DFT results

compound & space group & case & theory & remark & result \\
\hline
Pt5Ni & P4/mmm & no spin & DFT-r2SCAN & - & electronic density of states near the Fermi level (within about 0.4 eV) 1.492 states/eV per atom; E − E(FM start) 197.7 meV per Ni atom \\
PtCoAl & Pnma & - & DFT-PBEsol & - & electronic density of states near the Fermi level (within about 0.4 eV) 0.909 states/eV per atom; spin polarization around the Fermi energy -44.24 %; G$_{VRH}$ 79.26 GPa; VRH-averaged elastic modulus E 209.2 GPa; highest spin moment of any atom 1.024 Bohr magnetons; E − E(C2/m) 38.79 meV/atom \\
Mn2Pt2Ni7 & C2/m & - & DFT-r2SCAN & - & electronic density of states near the Fermi level (within about 0.4 eV) 0.796 states/eV per atom; spin polarization around the Fermi energy -51.97 %; highest spin moment of any atom 3.614 Bohr magnetons \\
Cu$_{5}$InF$_{8}$ & R-3m & - & MN15-L & - & electronic density of states near the Fermi level (within about 0.4 eV) 0.902 states/eV per atom \\
Na$_{2}$CuSbS$_{4}$ & Amm2 & - & DFT-PBEsol & doubtful: it relaxed to a cell whose proportions differ from the given one's by over 8% & electronic density of states near the Fermi level (within about 0.4 eV) 0.559 states/eV per atom; energy per atom referenced to the I-42m atomic arrangement 118.7 meV/atom \\
Nb2Fe3Co & P63/mmc & at 12 GPa & GAM & - & electronic density of states near the Fermi level (within about 0.4 eV) 1.200 states/eV per atom; spin polarization around the Fermi energy -1.17 %; highest spin moment of any atom 2.420 Bohr magnetons \\
Pd$_{2}$AuMg & P4$_{2}$/mmc & - & SCAN & - & electronic density of states near the Fermi level (within about 0.4 eV) 0.285 states/eV per atom \\
MoAs & Cmcm & - & mBEEF & - & electronic density of states near the Fermi level (within about 0.4 eV) 0.640 states/eV per atom \\
MnH2 (manganese dihydride) & Fm-3m, cubic & - & PBEsol+SOC & - & electronic density of states near the Fermi level (within about 0.4 eV) 0.394 states/eV per atom; highest spin moment of any atom 2.463 Bohr magnetons; maximum absolute site-resolved orbital moment m$_{orb}$ 0.015 Bohr magnetons \\
PtTi & P4/mmm & - & DFT-HSE06 & - & electronic density of states near the Fermi level (within about 0.4 eV) 0.741 states/eV per atom \\
Ni3Pt5Si4 & C2 & - & DFT-r2SCAN & - & electronic density of states near the Fermi level (within about 0.4 eV) 0.369 states/eV per atom; E − E(I-42m order, 75% unlike pairs) 22.05 meV/atom \\
HfTi$_{2}$Zn$_{2}$Al$_{2}$ & C2/m & +2.25% (001) biaxial strain & r2SCAN+SOC & doubtful: the average over energy may be far from the value at the Fermi level itself, and can even change the other way & electronic density of states near the Fermi level (within about 0.4 eV) 0.703 states/eV per atom \\
TiV$_{2}$SnS$_{8}$ & P2/m & - & r2SCAN+D3(BJ) & - & electronic density of states near the Fermi level (within about 0.4 eV) 0.384 states/eV per atom; spin polarization around the Fermi energy 77.63 %; G$_{VRH}$ 18.06 GPa; VRH-averaged elastic modulus E 47.16 GPa; highest spin moment of any atom 1.212 Bohr magnetons; Poisson's ratio (Voigt–Reuss–Hill average) 0.306 \\
Pd$_{6}$Au$_{5}$In & P2/m & in the Pd$_{6}$Au$_{5}$Ag lattice & DFT-r2SCAN & - & electronic density of states near the Fermi level (within about 0.4 eV) 0.505 states/eV per atom; G$_{VRH}$ 37.34 GPa; VRH-averaged elastic modulus E 104.6 GPa; Poisson's ratio (Voigt–Reuss–Hill average) 0.400; polycrystalline longitudinal sound velocity 3.880 km/s; polycrystalline transverse sound velocity 1.582 km/s \\
MgNiZn$_{10}$ & Imm2 & - & DFT-HSE06 & - & electronic density of states near the Fermi level (within about 0.4 eV) 0.168 states/eV per atom \\
V$_{2}$MoSi$_{5}$C$_{8}$ & R3m & - & DFT-r2SCAN & - & electronic density of states near the Fermi level (within about 0.4 eV) 0.352 states/eV per atom \\